First-principles data

Calculations on an O atom (bonded to 1 H at 0.98 Å and 1 Si at 1.64 Å with an angle of 112°; bonded to the added H; 1.5 Å into the amorphous SiO2 from the interface) at an O vacancy with added H (charge -1; 0.8 Å into the amorphous SiO2 from the interface) in a stack of SiO₂ film on (11-20)-oriented 4H-SiC with r2SCAN ΔSCF on HSE06 geometries (remark: atoms' shifts narrowly missed their lab check; one small model of the interface; its carriers may lie in a trap of the stack's own; the passivant doesn't stay bonded at the defect) yield a core-level O 1s binding-energy shift (relative to the same atom without the defect) of -1.36 eV.
Calculations on an O atom (bonded to Ru, and to La of the surface; one of 3 alike) of intact adsorbed RuO4 on bare hexagonal La2O3(0001) (coverage 0.83 per nm²) with r2SCAN ΔSCF on r2SCAN+rVV10 geometries (remark: its lab check passed, but had no case like this; the substrate's O line converged slowly; a little less sure, as it converged slowly) yield a core-level O 1s binding-energy shift (relative to the substrate's own line) of 1.91 eV and a final-state (screening) part of the O 1s shift (relative to the substrate's own line) of -1.26 eV.